Simulation summary

When atomic chlorine adsorbed on the (110) surface of Mo (space group Im-3m, no. 229) (unreconstructed, with the step along [1-11], on the vicinal (5 4 -1) surface with terraces 11.5 Å wide, one Cl per 8.1 Å of step, with Cl at the step, bonded to 2 Mo of the step's edge) is calculated with GGA-PBEsol, the height above the unrelaxed step edge is 1.66 Å, the offset from the unrelaxed step edge towards the lower terrace is 0.84 Å and the shortest Cl-Mo distance is 2.42 Å.

When atomic fluorine adsorbed on the (111) surface of Cu (space group Fm-3m, no. 225) (unreconstructed, with the B step (close-packed, with a triangular microfacet), on the vicinal (332) surface with terraces 11.7 Å wide, one F per 7.6 Å of step, with F at the step, in an hcp hollow, bonded to 1 Cu of the step's edge and 2 Cu of the terrace) is calculated with GGA-PBEsol, the height above the unrelaxed step edge is 1.40 Å, the offset from the unrelaxed step edge towards the lower terrace is -1.35 Å and the shortest F-Cu distance is 2.03 Å.